a perovskite cell of 8 SrTiO3 units with 4 of its strontium atoms replaced by barium (one quasi-random cell, (111) film clamped to the lattice of SrRuO3, space group Cc, pseudocubic axes a ≤ b ≤ c) was studied in PBEsol on r2SCAN+rVV10 geometries (remark: not checked against measurements; for one orientation of the dopants), where its average titanium Born charge along a equals 6.87 e, its mean titanium dynamical effective charge along the b axis equals 6.87 e, its mean cc component of the Born effective charge tensor of Ti equals 6.85 e, its average oxygen Born charge along a equals -3.18 e, its mean oxygen dynamical effective charge along the b axis equals -3.18 e and its mean cc component of the Born effective charge tensor of O equals -3.18 e.
Within PBEsol on r2SCAN+rVV10 geometries, anatase TiO2 with 1 In for Ti and 1 P for Ti in 16 formula units (lowest arrangement found, stress-free, space group Pm, the ideal anatase cell's axes a ≤ b) (remark: not checked against measurements) is found to have an average titanium Born charge along a of 6.74 e, a mean titanium dynamical effective charge along the b axis of 5.96 e, a mean cc component of the Born effective charge tensor of Ti of 5.32 e, an average indium Born charge along a of 3.18 e, a mean indium dynamical effective charge along the b axis of 4.00 e and a mean cc component of the Born effective charge tensor of In of 4.01 e.